Calculations on a (100)-oriented surface of RhIr₃ (space group I4/mmm) (d_slab = 9.5 Å) with BLYP yield a density of states within about 0.2 eV of the Fermi energy of 1.176 states/eV per atom.

Calculations on wurtzite HgTe with PET-OMAD-S (machine-learned potential) yield a c44 of 8.95 GPa, a VRH Poisson's ratio of 0.378, a polycrystalline P-wave velocity of 2.550 km/s, an aggregate shear-wave velocity V_S of 1.128 km/s and a Debye temperature from elastic constants of 116.3 K. Measurements on HgTe (F-43m) find a Poisson's ratio of 0.35 (290 K, Hill average from single-crystal stiffnesses), a longitudinal speed of sound of 2.76 km/s (298 K) and a Debye temperature of 142.8 K (from elastic constants, limit T to 0 K).

With BEEF-vdW, we obtain for Os₂CeSi₂ (space group I4/mmm) a density of states within about 0.2 eV of the Fermi energy of 1.301 states/eV per atom.

With PBEsol, we obtain for an Oᵢ× center in Zn₉Ru₂La₃ (space group C2/m) (28-atom host supercell, chemical potentials taken from the elemental phases) a formation energy of -3.6 eV.

Calculations on a (112̄0)-oriented surface of AgYSe₂ (space group P3̄m1) (d_slab = 4.0 Å) with mBEEF yield an ionization potential of 5.8 eV.

Calculations on a Sb_Ag center in AgTi₂ (space group I4/mmm) (substitution level 1/9) with r2SCAN yield a density of states within about 0.4 eV of the Fermi energy of 0.836 states/eV per atom.

With LDA, we obtain for a (001)-oriented surface of Ga₃La (space group C2/m) (d_slab = 13.9 Å) (remark: doubtful: it includes the strain energy of another functional's geometry) a surface energy per unit area of 1.2 J/m2.

Calculations on a (101)-oriented surface of InAgBa₄ (space group P4/mmm) (d_slab = 7.9 Å) with PBEsol yield a density of states within about 0.2 eV of the Fermi energy of 1.068 states/eV per atom.

Calculations on a (100)-oriented surface of NiNaO₂ (space group Pmmn) (d_slab = 11.2 Å) with r2SCAN yield a density of states within about 0.2 eV of the Fermi energy of 0.267 states/eV per atom, a spin polarization ratio near the Fermi energy of -24.25 % and a maximum spin magnetic moment on a single atom of 1.516 μB.

With PET-OMat-S (machine-learned potential), we obtain for the (110) surface of Au8Ge (space group I4/mmm) (18.5 Å film) a surface energy per unit area of 0.8 J/m2.

Calculations on Ga₂ZnAuSr (space group I4̄m2) with HSE06 yield a density of states within about 0.4 eV of the Fermi energy of 0.368 states/eV per atom.

Calculations on a V_Te× center (site 2 of 2) in MoWS₂Te₂ (space group P3̄m1) (48-atom host supercell, chemical potentials taken from the elemental phases) with HSE06 (remark: doubtful: it includes the strain energy of another functional's geometry) yield a formation energy of 1.9 eV.

With HSE06, we obtain for a (110)-oriented surface of Ni₃Sr₂ (space group Cmce) (d_slab = 6.7 Å) (remark: doubtful: it includes the strain energy of another functional's geometry) a surface energy per unit area of 0.9 J/m2.

With PET-OMat-S (machine-learned potential), we obtain for Zn₂AgPt₂ (space group P4/mbm) a heat of formation of -0.4 eV atom⁻¹.

With AM05, we obtain for a (101)-oriented surface of Ni₂Zr₂Sb (space group P4/mbm) (d_slab = 9.6 Å) a density of states within about 0.2 eV of the Fermi energy of 0.712 states/eV per atom.

Calculations on a V_Ta× center (site 5 of 7) in Mo₃Ta₁₃ (space group Amm2) (periodic cell with 32 atoms) with PBEsol yield a density of states within about 0.4 eV of the Fermi energy of 1.087 states/eV per atom.

With r2SCAN+D3(BJ), we obtain for a V_S× center in Y₂SSe₂ (space group Cmcm) (periodic cell with 30 atoms) (remark: doubtful: the moment doesn't fit the electron count, so bands are partly filled on this k-mesh) a net spin magnetization integrated over the cell of 0.889 μB and a maximum spin magnetic moment on a single atom of 0.051 μB.

Calculations on Ga₄Mn₂Y (space group I4/mmm) with HSE06 yield a density of states within about 0.2 eV of the Fermi energy of 0.381 states/eV per atom, a spin polarization ratio near the Fermi energy of -5.61 % and a maximum spin magnetic moment on a single atom of 3.968 μB.

With PBEsol, we obtain for a V_Al× center (site 2 of 2) in Al₃Pd (space group Pnma) (periodic cell with 32 atoms) a density of states within about 0.4 eV of the Fermi energy of 0.318 states/eV per atom.

With r2SCAN, we obtain for the (110) surface of HfZr4C4N (space group I4/mmm) (4.6 Å film) a surface energy per unit area of 1.8 J/m2.

Calculations on Tl₃SeF (space group P2₁/m) with HSE06 yield a theoretical energy band gap of 0.8 eV.

With r2SCAN, we obtain for the (100) surface of Rh4Zn3Sb (space group I4/mmm) (10.8 Å film) a surface energy per unit area of 1.5 J/m2.

Calculations on a (001)-oriented surface of PtPu₂ (space group Pnma) (d_slab = 18.4 Å) with LDA yield a work function φ of 3.3 eV.

With vdW-DF3-opt2, we obtain for a Cl_N center in SiN₂ (space group Pa3̄) (substitution level 1/16) a substitution energy E_sub of 6.6 eV.